Task: estimate the r2SCAN result for S on O's site next to a vacancy of O in monoclinic HfO2 in P21/c (on the O site with 3 Hf neighbours at a mean 2.08 Å and the O site with 3 Hf neighbours at a mean 2.08 Å, net spin 0 μB at charge 0 and 1 μB at charge -1, in a metastable form at charge 0) (remark: one charge is never the lowest (negative U); from an extrapolated curve; such values missed their lab check).
Answer: E_rel (q = -1, from the q = 0 geometry) 0.68 eV and Huang–Rhys factor on the q = -1 potential energy surface, starting from the q = 0 structure 21

Q: What does DD-r2SCAN give for Co at the Al position in rhombohedral AlLaO₃ in R3̄c, rhombohedral (spin state with total moment 0 μB for defect charge 0 and 1 μB for defect charge -1, metastable form of the defect at charge -1) (remark: a lower electronic state was found; such values missed their lab check)?
A: The E_rel (q = 0, from the q = -1 geometry) is 1.40 eV, the Huang–Rhys factor on the q = 0 potential energy surface, starting from the q = -1 structure is 24, the accepting-mode phonon energy ħΩ for charge state 0, along the 0/-1 configuration coordinate is 53 meV, the E_rel (q = -1, from the q = 0 geometry) is 1.46 eV, the Huang–Rhys factor on the q = -1 potential energy surface, starting from the q = 0 structure is 26 and the accepting-mode phonon energy ħΩ for charge state -1, along the 0/-1 configuration coordinate is 53 meV.

Q: What does DD-r2SCAN give for Ti at the Hf position in HfSiO₄ in I4₁/amd, tetragonal (net spin moment: 0 μB for charge 0, 1 μB for charge -1) (remark: such values missed their lab check)?
A: The E_rel (q = 0, from the q = -1 geometry) is 1.00 eV, the Huang–Rhys factor on the q = 0 potential energy surface, starting from the q = -1 structure is 17, the accepting-mode phonon energy ħΩ for charge state 0, along the 0/-1 configuration coordinate is 49 meV, the E_rel (q = -1, from the q = 0 geometry) is 1.03 eV, the Huang–Rhys factor on the q = -1 potential energy surface, starting from the q = 0 structure is 18 and the accepting-mode phonon energy ħΩ for charge state -1, along the 0/-1 configuration coordinate is 49 meV.

Q: What does HISS give for B on C's site next to a vacancy of Si in 4H-SiC in P63mc (on the hexagonal site of Si and the quasi-cubic site of C, net spin 2 μB at charge -1 and 1 μB at charge -2) (remark: the same atoms are lower as another defect; such values missed their lab check)?
A: The E_rel (q = -1, from the q = -2 geometry) is 0.41 eV, the Huang–Rhys factor on the q = -1 potential energy surface, starting from the q = -2 structure is 6.4, the accepting-mode phonon energy ħΩ for charge state -1, along the -1/-2 configuration coordinate is 57 meV, the E_rel (q = -2, from the q = -1 geometry) is 0.44 eV, the Huang–Rhys factor on the q = -2 potential energy surface, starting from the q = -1 structure is 6.4 and the accepting-mode phonon energy ħΩ for charge state -2, along the -1/-2 configuration coordinate is 62 meV.

Q: What does DD-r2SCAN give for Os at the In position in bixbyite In₂O₃ (at the In site with 6 O neighbors (average distance 2.18 Å), spin moment 3 μB in the +2 charge state and 2 μB in the +1 charge state) (remark: such values missed their lab check)?
A: The E_rel (q = +2, from the q = +1 geometry) is 0.81 eV, the Huang–Rhys factor on the q = +2 potential energy surface, starting from the q = +1 structure is 16, the accepting-mode phonon energy ħΩ for charge state +2, along the +2/+1 configuration coordinate is 46 meV, the E_rel (q = +1, from the q = +2 geometry) is 0.78 eV, the Huang–Rhys factor on the q = +1 potential energy surface, starting from the q = +2 structure is 16 and the accepting-mode phonon energy ħΩ for charge state +1, along the +2/+1 configuration coordinate is 44 meV.

Task: estimate the HSE06 result for a Cu–H defect pair (Cu_Zn–Hᵢ) in ZnO (net spin moment: 1 μB for charge +1, 0 μB for charge 0) (remark: such values missed their lab check).
Answer: E_rel (q = +1, from the q = 0 geometry) 0.99 eV, Huang–Rhys factor on the q = +1 potential energy surface, starting from the q = 0 structure 25, accepting-mode phonon energy ħΩ for charge state +1, along the +1/0 configuration coordinate 36 meV, E_rel (q = 0, from the q = +1 geometry) 0.86 eV, Huang–Rhys factor on the q = 0 potential energy surface, starting from the q = +1 structure 29 and accepting-mode phonon energy ħΩ for charge state 0, along the +1/0 configuration coordinate 25 meV

Task: estimate the HISS result for N at the O position in sapphire (Al₂O₃) (net spin moment: 1 μB for charge +4, 0 μB for charge +3) (remark: it has rearranged away from the named sites; the same atoms are lower as another defect; an unsure charge correction; such values missed their lab check).
Answer: E_rel (q = +4, from the q = +3 geometry) 1.89 eV, Huang–Rhys factor on the q = +4 potential energy surface, starting from the q = +3 structure 29, accepting-mode phonon energy ħΩ for charge state +4, along the +4/+3 configuration coordinate 60 meV, E_rel (q = +3, from the q = +4 geometry) 2.01 eV, Huang–Rhys factor on the q = +3 potential energy surface, starting from the q = +4 structure 30 and accepting-mode phonon energy ħΩ for charge state +3, along the +4/+3 configuration coordinate 61 meV

Task: estimate the HSE06 result for S at the O position in monoclinic Ga₂O₃ (at the O site with 3 Ga neighbors (average distance 1.91 Å), spin moment 0 μB in the +2 charge state and 1 μB in the +1 charge state) (remark: a lower electronic state was found; one charge is never the lowest (negative U); such values missed their lab check).
Answer: E_rel (q = +2, from the q = +1 geometry) 2.71 eV

Q: What does HISS give for an Al–H defect pair (Al_Zr–Hᵢ) in ordered Hf₀.₅Zr₀.₅O₂ in Pc, monoclinic (spin state with total moment 1 μB for defect charge -1 and 0 μB for defect charge -2, metastable form of the defect at charge -2) (remark: one charge is never the lowest (negative U); such values missed their lab check)?
A: The E_rel (q = -1, from the q = -2 geometry) is 1.09 eV, the Huang–Rhys factor on the q = -1 potential energy surface, starting from the q = -2 structure is 36, the accepting-mode phonon energy ħΩ for charge state -1, along the -1/-2 configuration coordinate is 25 meV and the accepting-mode phonon energy ħΩ for charge state -2, along the -1/-2 configuration coordinate is 30 meV.

Task: estimate the DD-r2SCAN result for the P self-interstitial in GaP (spin state with total moment 0 μB for defect charge +1 and 1 μB for defect charge 0, metastable form of the defect at charge 0) (remark: such values missed their lab check).
Answer: E_rel (q = +1, from the q = 0 geometry) 0.60 eV, Huang–Rhys factor on the q = +1 potential energy surface, starting from the q = 0 structure 41, accepting-mode phonon energy ħΩ for charge state +1, along the +1/0 configuration coordinate 14 meV, E_rel (q = 0, from the q = +1 geometry) 0.32 eV, Huang–Rhys factor on the q = 0 potential energy surface, starting from the q = +1 structure 22 and accepting-mode phonon energy ħΩ for charge state 0, along the +1/0 configuration coordinate 14 meV

Q: What does r2SCAN give for vanadium at the Ti position in rutile TiO₂ (net spin moment: 0 μB for charge +1, 1 μB for charge 0) (remark: depends on the cell's size; such values missed their lab check)?
A: The E_rel (q = +1, from the q = 0 geometry) is 0.96 eV, the Huang–Rhys factor on the q = +1 potential energy surface, starting from the q = 0 structure is 24, the accepting-mode phonon energy ħΩ for charge state +1, along the +1/0 configuration coordinate is 33 meV and the accepting-mode phonon energy ħΩ for charge state 0, along the +1/0 configuration coordinate is 28 meV.

Task: estimate the DD-r2SCAN result for a C–N defect pair (C_Si–N_Si) in Si (net spin moment: 1 μB for charge 0, 0 μB for charge -1) (remark: such values missed their lab check).
Answer: E_rel (q = 0, from the q = -1 geometry) 0.11 eV, Huang–Rhys factor on the q = 0 potential energy surface, starting from the q = -1 structure 3.1, accepting-mode phonon energy ħΩ for charge state 0, along the 0/-1 configuration coordinate 36 meV, E_rel (q = -1, from the q = 0 geometry) 0.11 eV, Huang–Rhys factor on the q = -1 potential energy surface, starting from the q = 0 structure 3.1 and accepting-mode phonon energy ħΩ for charge state -1, along the 0/-1 configuration coordinate 37 meV